Within PBEsol, AgCu4AuSn2 (#38) is found to have a near-Fermi-level density of states (DOS, window half-width ≈ 0.4 eV) of 0.265 states/eV per atom.
Within revTPSS, CdI2-type palladium ditelluride is found to have a near-Fermi-level density of states (DOS, window half-width ≈ 0.4 eV) of 0.485 states/eV per atom.
Within PBEsol, AuCu2Zn (Pmm2) is found to have a near-Fermi-level density of states (DOS, window half-width ≈ 0.4 eV) of 0.290 states/eV per atom.
Zr2C (dizirconium carbide) (#164) was studied in HSEsol, where its near-Fermi-level density of states (DOS, window half-width ≈ 0.4 eV) equals 0.506 states/eV per atom.